Computed values

MACE-MPA-0 (machine-learned potential) predicts that intermetallic FeCo2Ni (space group P4/mmm, no. 123) has a formation enthalpy of 0.0 eV per atom.
PW91 gives Cs2PdHgCl6 (space group I4/mmm) a formation enthalpy of -1.4 eV per atom.
SevenNet-0 (machine-learned potential) gives germanium(II) fluoride (space group P4_12_12, no. 92) a formation enthalpy of -2.1 eV per atom. Experimentally, GeF2 (P212121) has a formation enthalpy of -2.274 eV/atom (single crystal, 298 K, fluorine bomb calorimetry).
r2SCAN predicts that zinc titanium oxide (Zn2Ti3O8) (space group R-3m, no. 166) has a formation enthalpy of -2.8 eV per atom.